Calculated properties

## C20H20CuN10O8 (#2)
r2SCAN+rVV10 results
electron density of states mass: 15 m_e
effective density of conduction states at 300 K: 1.5e+21 per cm³
distance to the next conduction band of its spin: 1.72 eV
distance to the conduction bottom of the other spin: 1.73 eV
hole mass: 20 m_e
hole density of states mass: 11 m_e

## CsK2BO3 (#59)
r²SCAN results
electron density of states mass: 0.47 m_e
effective density of conduction states at 300 K: 8.1e+18 per cm³
distance to the next conduction band: 1.27 eV
hole mass: 4.8 m_e
hole density of states mass: 4.6 m_e
effective density of valence states at 300 K: 2.5e+20 per cm³